Calculated properties

Formula, Space group, Theory, Phonon-limited resistivity at 300 K [μΩ cm]
hexagonal Mg3Sc3Pt2, No. 189, GGA-PBEsol, 36.8